r2SCAN meta-GGA gives EuCu (space group Pnma) a crystallographic density D_x of 7.22 g cm⁻³, a ΔE vs. competing phases of -15 meV atom⁻¹, a cohesive energy of the solid of 3.16 eV per atom and a density of states at the Fermi level of 0.63 per eV per atom. r2SCAN meta-GGA gives LiHgAsO4 (space group I-4) a crystallographic density D_x of 5.59 g cm⁻³, a ΔE vs. competing phases of 39 meV atom⁻¹ and a cohesive energy of the solid of 3.67 eV per atom. r2SCAN meta-GGA predicts that Zn5In2S8 (space group #119) has a crystallographic density D_x of 4.16 g cm⁻³, a ΔE vs. competing phases of 27 meV atom⁻¹ and a cohesive energy of the solid of 3.27 eV per atom. r2SCAN+rVV10 predicts that CeSbTe (space group #62) has a crystallographic density D_x of 7.19 g cm⁻³, a ΔE vs. competing phases of -103 meV atom⁻¹, a cohesive energy of the solid of 4.61 eV per atom and a density of states at the Fermi level of 0.38 per eV per atom. GGA-PBEsol predicts that Fe6ZnInN2 (space group #225) has a crystallographic density D_x of 8.43 g cm⁻³, a ΔE vs. competing phases of 12 meV atom⁻¹ and a density of states at the Fermi level of 0.80 per eV per atom. r2SCAN+rVV10 predicts that Hf2CuGa3 (space group #8) has a crystallographic density D_x of 10.77 g cm⁻³, a ΔE vs. competing phases of -4 meV atom⁻¹, a cohesive energy of the solid of 4.94 eV per atom and a density of states at the Fermi level of 0.33 per eV per atom. r2SCAN meta-GGA predicts that ReB2-type tungsten diboride (space group #194) (no spin) has a crystallographic density D_x of 11.93 g cm⁻³, a cohesive energy of the solid of 7.15 eV per atom and a density of states at the Fermi level of 0.107 per eV per atom. When WB2 (hexagonal) is measured, the density is 12.75 g/cm³. r2SCAN meta-GGA gives zirconium silicon selenide (ZrSiSe) (space group #129) a crystallographic density D_x of 5.84 g cm⁻³, a cohesive energy of the solid of 5.50 eV per atom and a density of states at the Fermi level of 0.076 per eV per atom. Experimentally, it has a density of 5.98 g/cm³ (tetragonal, X-ray density). r2SCAN meta-GGA predicts that Dy2TlN (space group #194) has a crystallographic density D_x of 10.71 g cm⁻³, a ΔE vs. competing phases of 51 meV atom⁻¹ and a density of states at the Fermi level of 0.50 per eV per atom. rev-vdW-DF2 gives PtTe (space group #166) a crystallographic density D_x of 11.57 g cm⁻³, a ΔE vs. competing phases of -6 meV atom⁻¹ and a density of states at the Fermi level of 0.49 per eV per atom. r2SCAN meta-GGA gives Co4GeB (space group #62) a crystallographic density D_x of 8.60 g cm⁻³, a ΔE vs. competing phases of 83 meV atom⁻¹, a cohesive energy of the solid of 4.88 eV per atom and a density of states at the Fermi level of 0.49 per eV per atom. r2SCAN meta-GGA predicts that SrCaZn (space group #62) has a crystallographic density D_x of 2.91 g cm⁻³, a ΔE vs. competing phases of 22 meV atom⁻¹, a cohesive energy of the solid of 1.93 eV per atom and a density of states at the Fermi level of 1.03 per eV per atom. r2SCAN meta-GGA predicts that Lu3Tl (space group #194) has a crystallographic density D_x of 11.44 g cm⁻³, a ΔE vs. competing phases of 55 meV atom⁻¹, a cohesive energy of the solid of 3.95 eV per atom and a density of states at the Fermi level of 0.76 per eV per atom. GGA-PBEsol gives MgNi3P2 (space group #12) a crystallographic density D_x of 5.88 g cm⁻³, a ΔE vs. competing phases of -3 meV atom⁻¹ and a density of states at the Fermi level of 0.46 per eV per atom. r2SCAN+rVV10 predicts that CuAl3As2Se2 (space group #115) has a crystallographic density D_x of 4.27 g cm⁻³, a ΔE vs. competing phases of 10 meV atom⁻¹ and a cohesive energy of the solid of 4.02 eV per atom. r2SCAN+rVV10 gives FeSb3O7 (space group #4) a crystallographic density D_x of 6.23 g cm⁻³, a ΔE vs. competing phases of 108 meV atom⁻¹ and a cohesive energy of the solid of 4.50 eV per atom. r2SCAN meta-GGA predicts that MnCo5Ga4 (space group #12) has a crystallographic density D_x of 8.88 g cm⁻³, a ΔE vs. competing phases of 2 meV atom⁻¹, a cohesive energy of the solid of 4.03 eV per atom and a density of states at the Fermi level of 0.44 per eV per atom. r2SCAN+rVV10 predicts that LiZn2V3O8 (space group #12) has a crystallographic density D_x of 4.93 g cm⁻³, a ΔE vs. competing phases of -5 meV atom⁻¹ and a cohesive energy of the solid of 5.43 eV per atom. r2SCAN+U gives Mn5VO8 (space group #12) a crystallographic density D_x of 4.65 g cm⁻³ and a ΔE vs. competing phases of -4 meV atom⁻¹. r2SCAN meta-GGA predicts that HoMo6Se8 (space group R-3) has a crystallographic density D_x of 7.42 g cm⁻³, a ΔE vs. competing phases of 18 meV atom⁻¹ and a density of states at the Fermi level of 0.50 per eV per atom. r2SCAN meta-GGA predicts that ScMgMo (space group #129) has a crystallographic density D_x of 4.50 g cm⁻³, a ΔE vs. competing phases of -3 meV atom⁻¹, a cohesive energy of the solid of 3.82 eV per atom and a density of states at the Fermi level of 0.65 per eV per atom. r2SCAN meta-GGA gives CaAg9Al2 (space group I41/amd) a crystallographic density D_x of 7.89 g cm⁻³, a ΔE vs. competing phases of 36 meV atom⁻¹, a cohesive energy of the solid of 3.03 eV per atom and a density of states at the Fermi level of 0.33 per eV per atom. r2SCAN+rVV10 predicts that Nb3S2 (space group #139) has a crystallographic density D_x of 6.60 g cm⁻³, a ΔE vs. competing phases of 69 meV atom⁻¹, a cohesive energy of the solid of 6.15 eV per atom and a density of states at the Fermi level of 0.41 per eV per atom. r2SCAN meta-GGA predicts that elpasolite Rb2NaSmF6 has a crystallographic density D_x of 4.25 g cm⁻³ and a ΔE vs. competing phases of 38 meV atom⁻¹. r2SCAN meta-GGA gives gallium monoxide (GaO) (space group #44) a crystallographic density D_x of 4.64 g cm⁻³, a ΔE vs. competing phases of 37 meV atom⁻¹ and a cohesive energy of the solid of 4.54 eV per atom. r2SCAN meta-GGA predicts that MgPd8H6 (space group #2) has a crystallographic density D_x of 9.43 g cm⁻³, a ΔE vs. competing phases of 33 meV atom⁻¹, a cohesive energy of the solid of 3.43 eV per atom and a density of states at the Fermi level of 0.26 per eV per atom. HSE06 hybrid DFT predicts that Ca7MgV8O16 (space group #12) has a crystallographic density D_x of 4.44 g cm⁻³ and a ΔE vs. competing phases of 24 meV atom⁻¹. r2SCAN meta-GGA predicts that AcHf2N3 (space group #71) has a crystallographic density D_x of 11.68 g cm⁻³, a ΔE vs. competing phases of -5 meV atom⁻¹, a cohesive energy of the solid of 6.82 eV per atom and a density of states at the Fermi level of 0.28 per eV per atom. HSE06 hybrid DFT gives SrNdAlO4 (space group Cmcm) a crystallographic density D_x of 6.23 g cm⁻³ and a ΔE vs. competing phases of 8 meV atom⁻¹. r2SCAN+rVV10 predicts that DyBr2Cl (space group #12) has a crystallographic density D_x of 4.46 g cm⁻³ and a ΔE vs. competing phases of 14 meV atom⁻¹. r2SCAN meta-GGA predicts that Cu2TiGa (space group #225) has a crystallographic density D_x of 7.67 g cm⁻³, a ΔE vs. competing phases of 20 meV atom⁻¹, a cohesive energy of the solid of 4.09 eV per atom and a density of states at the Fermi level of 0.39 per eV per atom. r2SCAN meta-GGA gives HfMnSi2 (space group #55) (no spin) a crystallographic density D_x of 8.60 g cm⁻³, a cohesive energy of the solid of 5.28 eV per atom and a density of states at the Fermi level of 0.742 per eV per atom.